DFT results

single boron solute atom on a substitutional site 4.6 Å below the (110) surface of tantalum; BEEF-vdW on rescaled rev-vdW-DF2 geometries (remark: the same calculation in rev-vdW-DF2 missed its lab check on pure metals); ΔE_sub (B from BH3(g) − 3/2 H2(g), Ta to Ta(s)): 0.94 eV
TiN(211) surface (Fm-3m), 15.5 Å slab model cleaved across an interlayer gap of 0.86 Å, relaxed with (1×1) periodicity, each face ending in Ti and N atoms; DFT (r2SCAN) (remark: r2SCAN probably overstates the clean faces' magnetism); work function φ: 4.0 eV [observed: TiN (Fm-3m): work function 3.74 eV (approximate value)]
clean Mo(110), H2 adsorbed on a full inhibitor layer of acetic acid (bound by AcOH → C2H3O* + O* + ½ H2; 3.9 per nm²), supercell area of 1.54 nm²; optB88-vdW//r²SCAN+rVV10 (remark: r2SCAN+rVV10 missed its lab check on layers' densities and losses); adsorption energy of the intact molecule, negative when bound: -0.10 eV
gas-phase dissociation Nb(NEt2)2⁻ → Nb(NEt2) + NEt2⁻; ωB97M-V//ωB97X-D3(BJ) (remark: not checked against measurements); energy of dissociation at 0 K: 3.32 eV
polar orthorhombic (Pca21) ZrO2 with La on 6.25% of the cation sites and compensating vacancies on 1.56% of the O sites, with the dopants filling adjacent cation planes in turn, normal to the polar phase's c axis, stress-free, Zr30La2O63 cell, uniform polarization reversal with oxygen crossing the cation planes, through Pbcm; r²SCAN+rVV10 (remark: not checked against measurements); polarization reversal barrier: 109.8 meV per formula unit; energy of the polarization-reversed state with respect to the starting state, for a fixed dopant arrangement: -0.1 meV per formula unit; half the switched polarization along c: 61.0 μC cm⁻²
a-HfO2 with a surface OH coverage of 6.7 per nm², reaction [C6H5S]* + Hf(NMe2)4 → NMe2* + [C6H5S]Hf(NMe2)3 (Hf(NMe2)4 = tetrakis(dimethylamido)hafnium) at a full inhibitor layer of benzenethiol (bound by PhSH + OH* → C6H5S* + H2O; 4.2 per nm²), less one molecule per cell,, supercell area of 1.19 nm²; ωB97M-V//r²SCAN+rVV10 (remark: not checked against measurements; one patch of a glass that a learned potential made); adsorbed-product state energy with respect to the isolated reactants: -0.86 eV
boron interstitial impurity at the Σ3 (112)[1-10] symmetric tilt grain boundary of CsCl-type RhAl, energetically preferred site, 0.87 nm² of boundary area per solute atom; DFT (r2SCAN); minimum B-Rh distance from the solute: 1.96 Å; minimum B-Al distance from the solute: 2.09 Å; net Bader charge of the B solute: -0.70 e; Hirshfeld magnetic moment of the boron solute: 0.00 μB; Voronoi volume of the B solute: 8.7 Å^3
one S atom on free-standing graphene with a single C vacancy, where it lands; r²SCAN+rVV10; maximum guest harmonic frequency in the rigid-sheet approximation: 515 cm-1; 2nd highest guest harmonic frequency in the rigid-sheet approximation: 515 cm-1; guest harmonic frequency ω (mode 3 in descending order, sheet held stationary): 418 cm-1
intralayer W interstitial in free-standing monolayer 2H-WSe2; dielectric-dependent range-separated hybrid r²SCAN (remark: the same atoms are lower as another defect; such values missed their lab check); (+/0) defect level above the top of the valence band: 0.80 eV; donor ionization energy (+/0): 1.77 eV; vacuum-referenced (+1/0) charge transition level: -4.96 eV; acceptor ionization energy (0/−): 2.14 eV; (0/−) defect level below the bottom of the conduction band: 0.44 eV; vacuum-referenced (0/-1) charge transition level: -3.63 eV
orthorhombic Pca2₁ ZrO2, (111) film, +3% biaxial strain, homogeneous switching with exchange of the polar and spacer layers; DFT (r2SCAN) (remark: not checked against measurements); half the switched polarization along c: 38.9 μC cm⁻²
Cu on Pd's site in free-standing monolayer PdSe2 (pentagonal); dielectric-dependent range-separated hybrid r²SCAN (remark: such values missed their lab check); (+/0) defect level above the top of the valence band: 0.62 eV; donor ionization energy (+/0): 2.18 eV; vacuum-referenced (+1/0) charge transition level: -5.68 eV; acceptor ionization energy (0/−): 2.34 eV; (0/−) defect level below the bottom of the conduction band: 0.47 eV; vacuum-referenced (0/-1) charge transition level: -3.96 eV
clean MgO(100) surface, C atom (bonded to 3 H and N; one of 8 alike) of intact adsorbed Ti(NMe2)4, at a coverage of 0.71/nm²; r²SCAN ΔSCF on r²SCAN+rVV10 geometries (remark: its lab check passed, but had no case like this); BE(C 1s) relative to E_vac of the surface prior to adsorption (single-line experimental calibration): 290.12 eV
gas-phase dissociative ionization e⁻ + Ta(NMe2) → Ta + NMe2⁺ + 2 e⁻; r²SCAN-D4//ωB97X-D3(BJ) (remark: not checked against measurements; an atom's spin-orbit lowering may be too small; a ground state's spin is unsure; the ion is taken intact, though it has a lower isomer); thermochemical onset at 0 K: 12.31 eV
two-layer H-MoTe2 slab with parallel orientation and AbA-BcB stacking order, stacking written from the bottom layer up, anion sites capitalized, field D/ε0 applied normal to the layers, positive toward the top, no relaxation in the field, top vacuum referenced to bottom vacuum after subtracting the applied potential ramp; HSE06 on r²SCAN+rVV10 geometries (remark: not checked against measurements); electrostatic potential step Δφ at -2 V/nm: -2546.7 mV; electrostatic potential step Δφ at 0 V/nm: -51.1 mV; electrostatic potential step Δφ at 2 V/nm: 2444.1 mV
NH2/H-terminated AlN(10-10) (one NH2 on each top-layer Al, one H on each top-layer N), C atom (in C4H10AlO; bonded to H, O and 2 C) of the adsorbed product of the step N-H* + AlMe2(OiPr) → N-AlMe(OiPr)* + CH4, at a coverage of 1.08/nm²; r²SCAN+rVV10 (remark: the product may have lower forms); C–H bond length: 1.10 Å; C–O bond length: 1.42 Å; min. C-C bond distance: 1.52 Å; longest C–C bond length: 1.53 Å; height relative to the topmost heavy atom of the surface before adsorption: 2.2 Å
amorphous InGaZnO4 of low density (5.53 g/cm³), O atom (bonded to 1 In, 1 Ga and 2 Zn; 2.64 Å from the defect) at an O vacancy holding two H (charge +2; as one H on metal and a hydroxyl; the missing O was bonded to 2 In and 1 Zn; nearest metals In at 2.1 Å, In at 2.1 Å, Zn at 2.6 Å, Zn at 3.6 Å and Zn at 3.6 Å); DFT (r2SCAN) (remark: not checked against measurements; a learned potential made the glass; without the cell's charged background, about 0.2 eV higher per unit of positive charge; with the core hole its sign may differ); initial-state ΔBE(O 1s) vs. the O mean in the defect-free film: 0.81 eV; initial-state O 1s core-level shift (CLS) from the same atom's binding energy in the pristine structure: 0.73 eV